Calculated properties

Pca2_1 Hf₀.₅Zr₀.₅O₂:(Y,Ce) with 12.5% Y and 6.25% Ce on the cation sublattice and 3.12% charge-compensating V_O on the O sublattice (stress-free, one quasi-random Hf13Zr13Y4Ce2O62 cell, uniform polarization reversal with oxygen crossing the cation planes, through Pbcm) was studied in r²SCAN (remark: the same calculation in r2SCAN+rVV10 missed its lab check; the polar phase is strongly distorted; a more distorted form of the stress-free polar phase is lower; real films switch at far lower fields), where its forward intrinsic coercive field (maximum-slope estimate from the switching path) equals 28.2 MV/cm and its ideal coercive field from the steepest point of the switching energy profile, backward equals 21.4 MV/cm.
An O atom (bonded to 4 In; 3.52 Å from the defect) at interstitial H (charge -1; as a hydroxyl; nearest metals Ga at 2.4 Å, In at 2.6 Å, In at 2.7 Å, Ga at 2.7 Å and Ga at 2.9 Å) in reduced-density amorphous InGaZnO₄ (ρ = 5.53 g cm⁻³) was studied in r²SCAN (remark: such values missed their lab check; a learned potential made the glass; metals trap two of the electrons, and in HSE06 such forms are almost never as stable as charge +1), where its ¹⁷O QCC (C_Q) equals -2.31 MHz and its ηQ equals 0.48.
Within r²SCAN, wurtzite Al0.67Sc0.33N with Y on 8.33% of the cation sites ((0001) film at +1% biaxial strain, one quasi-random Al28Sc16Y4N48 cell, uniform polarization reversal through the layered hexagonal structure) (remark: not checked against measurements) is found to have a ferroelectric switching energy barrier of 177.6 meV per formula unit and an energy offset of the reversed-polarization state from the starting state, without dopant migration of 3.5 meV per formula unit.
Within r²SCAN+rVV10, wurtzite ZnO alloyed with Mg at 33.3% of the cation sites ((0001) film at -2% biaxial strain, one quasi-random Zn32Mg16O48 cell, uniform polarization reversal through the layered hexagonal structure) (remark: this method missed its lab check; real films switch at far lower fields) is found to have a forward intrinsic coercive field (maximum-slope estimate from the switching path) of 35.6 MV/cm and an ideal coercive field from the steepest point of the switching energy profile, backward of 35.1 MV/cm.